Within optB86b-vdW on r2SCAN geometries, solute Sc atoms in rhodium silicide [Pnma] (chemical-potential range limited by precipitation of the pure elements or by vacancies forming spontaneously, without other compounds as competing phases) (remark: the same calculation in r2SCAN missed its lab check; this route is in doubt) is found to have an equilibrium activation energy of diffusion by Rh vacancies, from its most stable site (Rh-rich) of 7.10 eV and an equilibrium activation energy of diffusion by Rh vacancies, from its most stable site (Si-rich) of 3.68 eV.
Dissolved Mo in RhAl [Pm-3m] (rich limits set by the pure elements or spontaneous vacancies, ignoring other compounds) was studied in DFT (r2SCAN) (remark: this method missed its lab check), where its equilibrium activation energy of diffusion by Rh vacancies, from its most stable site (Rh-rich) equals 5.86 eV, its equilibrium activation energy of diffusion by Al vacancies, from its most stable site (Rh-rich) equals 3.07 eV, its equilibrium activation energy of diffusion by Rh vacancies, from its most stable site (Al-rich) equals 3.57 eV and its equilibrium activation energy of diffusion by Al vacancies, from its most stable site (Al-rich) equals 7.91 eV.